PET-MAD-S 1.6 (machine-learned potential) run on tetragonal Pd₄Ti in I4/m, No. 87 finished: volume = 15.0 A^3/atom